First-principles data

When Gd$_{Zn}$ in ordered Mg$_{0.2}$Zn$_{0.8}$S in P3m1 (Wyckoff position 1b at (1/3, 2/3, 0.1)) is calculated with r²SCAN with HSE06 band edges (remark: further charges may be stable), the zero phonon line (hole capture at charge 0) is 3.26 eV, the relaxation energy (hole capture at charge 0) is 0.29 eV, the mean phonon energy (hole capture at charge 0) is 44 meV, the lower bound on the Huang Rhys factor (hole capture at charge 0) is 6.6, the classical barrier to nonradiative capture (hole capture at charge 0) is 7.73 eV and the emission peak if radiative (hole capture at charge 0) is 2.98 eV.